cesium potassium silver arsenide Cs3KAg2As2 (Pm, No. 6) by DFT-PBE → θD from elastic constants 113.4 K
indium gallium nitride InGaN2 (P3m1, No. 156) by DFT-PBE → θD from elastic constants 456.8 K
SiGe (P3m1, No. 156) by DFT-PBEsol → θD from elastic constants 439.9 K
PbFCl-type BaFCl by DFT-PBE → θD from elastic constants 232.9 K
Ba2TiRuO6 (P4/mmm) by rVV10 → θD from elastic constants 532.9 K
GeSi3C3Sn (Pm, No. 6) by PET-OMat-S (machine-learned potential) → θD from elastic constants 608.5 K
CSi7 (I-42m, No. 121) by GFN1-xTB (tight binding) → θD from elastic constants 617.0 K
intermetallic Pt3Fe (Pm-3m, No. 221), with the lattice vectors of Ni3Fe by DFT-PBE → θD from elastic constants 503.0 K
BeZn3S4 (P3m1) by DFT-PBEsol → θD from elastic constants 396.8 K
In2Ga2N3As (Pm, No. 6) by PET-OMAD-S (machine-learned potential) → θD from elastic constants 338.4 K
Cd6S5Se (P3m1, No. 156) by DFT-PBEsol → θD from elastic constants 212.5 K
KTlI2 (P-3m1) by RPBE → θD from elastic constants 96.60 K
CsCl-type AuMn by rVV10 (remark: not the ground state) → θD from elastic constants 209.5 K
NaCrO2 (C2/m) by DFT (LDA) → θD from elastic constants 678.0 K
Ga3PAs2 (I-4m2) by DFT-PBE → θD from elastic constants 354.0 K
indium aluminum sulfide InAlS3 (P63/mmc, No. 194) by DFT (LDA) → θD from elastic constants 363.7 K
tin niobium germanide SnNbGe2 (P-4m2, No. 115) by DFT-PBE → θD from elastic constants 115.4 K
indium aluminum antimonide In2AlSb3 (P3m1, No. 156) by DFT (r2SCAN) → θD from elastic constants 228.0 K
strontium magnesium sulfide SrMgS2 (P4/mmm, No. 123) by DFT-PBEsol → θD from elastic constants 404.7 K
MgB2HfO6 (R-3, No. 148) by DFT-PBEsol → θD from elastic constants 600.8 K
In3AlP4 (P-4m2) by DFT-PBEsol → θD from elastic constants 329.2 K
Si3Ge7 (Cm, No. 8) by GFN1-xTB (tight binding) → θD from elastic constants 344.8 K
VNbC2 (P4/mmm), on the lattice of ZrNbC2 by DFT-PBE → θD from elastic constants 662.8 K
LuNbO4 (I41/amd) by DFT-PBEsol → θD from elastic constants 318.5 K
intermetallic MnCo (Pm-3m, No. 221) by DFT-PBEsol → θD from elastic constants 548.0 K
indium gold oxide InAu7O4 (C2/m, No. 12) by DFT (r2SCAN) → θD from elastic constants 82.58 K
NbWAl6 (Cmmm) by DFT (r2SCAN) → θD from elastic constants 551.9 K
ZrN (P63/mmc) by DFT-PBEsol → θD from elastic constants 669.3 K; vs experimental value: ZrN (Fm-3m): Debye temperature = 515 K (calorimetric)
intermetallic ScPd2In (Fm-3m, No. 225), with the lattice vectors of ScAg2In by DFT-PBE → θD from elastic constants 231.3 K
omega-hafnium by DFT-PBEsol → θD from elastic constants 257.7 K; vs experimental value: Hf (P63/mmc): Debye temperature = 252 K (low-temperature value)
GeSi11 (Cm, No. 8) by PET-MAD-S 1.6 (machine-learned potential) → θD from elastic constants 555.1 K
intermetallic NiRu2Zn (P4/mmm, No. 123) by DFT-PBEsol → θD from elastic constants 330.3 K